Task: estimate the PBE0 result for FeAl2O4 (space group Fd-3m) (remark: in its own antiferromagnetic order).
Answer: total magnetic moment per atom 0.0 μB per atom

As measured, Al2O3 (R-3c) has a shear modulus of 158 GPa (ceramic, 298 K, nominal 99.9% Al2O3, typical value), a Young's modulus of 390 GPa (99% Al2O3 ceramic), a Poisson's ratio of 0.22 (α (corundum), 293 K), a C11 of 497.35 GPa (trigonal, single crystal, 300 K), a C12 of 163 GPa (sapphire, single crystal) and a C13 of 111 GPa (trigonal, single crystal, 298 K, adiabatic).
Q: What does vdW-DF3-opt2 give for alpha-Al2O3 (space group R-3c)?
A: The modulus of elasticity in shear (isotropic) is 154 GPa, the polycrystalline Young's modulus E is 382 GPa, the Poisson's ratio of a randomly oriented polycrystal is 0.236, the elastic stiffness coefficient c11 is 468 GPa, the elastic stiffness coefficient c12 is 153 GPa and the elastic stiffness coefficient c13 is 115 GPa.

Q: What does BEEF-vdW give for sulvanite Cu3NbSe4 (space group P-43m)?
A: The average volume per atom is 24 Å^3/atom.

Experimentally, Fe3C (Pnma) has a saturation moment per atom of 1.2 μB (cementite, 291 K, average per Fe atom at 18 C).
Task: estimate the PBE+D3 result for cementite (Fe3C) (space group Pnma).
Answer: total magnetic moment per atom 1.3 μB per atom